Calculated properties

Calculations on cubic Sc4Ge3 (space group I-43d, no. 220) with DFT (r2SCAN) yield a formation energy per atom of -0.93 eV/atom. With DFT (r2SCAN), we obtain for the (111) orthorhombic NiCaGe2 surface (space group Cmcm, no. 63) (nonmagnetic calculation) a workfunction of 4.08 eV.